Calculated properties

* SiGe3O8 in Immm: SevenNet-0 (machine-learned potential) energy of mixing from SiO2 and GeO2 in the P42/mnm structure 21.21 meV/atom